electron-induced heterolysis of gas-phase Ir(NO) into the Ir anion and the NO cation by r²SCAN-D4//ωB97X-D3(BJ) (remark: not checked against measurements; includes a large, rough spin-orbit shift) -> thermochemical threshold at 0 K 11.18 eV
gas-phase dissociative electron attachment e⁻ + BMe2(SiCl3) → BMe2⁻ + SiCl3 by ωB97M-V//ωB97X-D3(BJ) (remark: not checked against measurements) -> thermochemical threshold at 0 K 3.85 eV
the gas-phase dissociative ionization e⁻ + Hf(NH2)2 → Hf(NH2)⁺ + NH2 + 2 e⁻ by CCSD(T)//ωB97X-D3(BJ) (remark: not checked against measurements; the spin-orbit correction may lower a closed shell slightly too much) -> thermochemical threshold at 0 K 10.79 eV
dissociative (e,2e) ionization of gas-phase Fe(CO)4(NH3) to CO⁺ and neutral Fe(CO)3(NH3) by ωB97M-V//ωB97X-D3(BJ) (remark: not checked against measurements; the double hybrid and the other functionals disagree) -> thermochemical threshold at 0 K 15.15 eV
gas-phase dissociative attachment (e + Ga(O2CH)3 → O2CH⁻ + Ga(O2CH)2) by ωB97M-V//ωB97X-D3(BJ) (remark: not checked against measurements) -> thermochemical threshold at 0 K 1.14 eV
the gas-phase dissociative ionization e⁻ + HfMeCl2 → HfMeCl + Cl⁺ + 2 e⁻ by B2GP-PLYP-D3(BJ)//ωB97X-D3(BJ) (remark: not checked against measurements) -> thermochemical threshold at 0 K 18.18 eV
O⁺ fragment ion production via e⁻ + WOF2 → WF2 + O⁺ + 2e⁻ in the gas phase by ωB97M-V//ωB97X-D3(BJ) (remark: not checked against measurements; a ground state's spin is unsure) -> thermochemical threshold at 0 K 21.01 eV
gas-phase ion-pair formation e⁻ + SnHEt2 → SnHEt⁻ + C2H5⁺ + e⁻ by PBE0-D3(BJ)//ωB97X-D3(BJ) (remark: not checked against measurements) -> thermochemical threshold at 0 K 8.68 eV
gas-phase dissociative electron attachment e⁻ + GaCl2(OiPr) → GaCl(OiPr) + Cl⁻ by B2GP-PLYP-D3(BJ)//ωB97X-D3(BJ) (remark: not checked against measurements) -> thermochemical threshold at 0 K 0.69 eV
FeBr(CO)⁺ + CO + 2e⁻ channel in electron ionization of gas-phase FeBr(CO)2 by PBE0-D3(BJ)//ωB97X-D3(BJ) (remark: not checked against measurements; a ground state's spin is unsure) -> thermochemical threshold at 0 K 9.04 eV
gas-phase negative ion formation via e⁻ + NbF2Cl3 → NbFCl3⁻ + F by B2GP-PLYP-D3(BJ)//ωB97X-D3(BJ) (remark: not checked against measurements) -> thermochemical threshold at 0 K 2.53 eV
gas-phase dissociative electron attachment e⁻ + WO(OMe)2 → W(OMe)2⁻ + O by ωB97M-V//ωB97X-D3(BJ) (remark: not checked against measurements) -> thermochemical threshold at 0 K 7.23 eV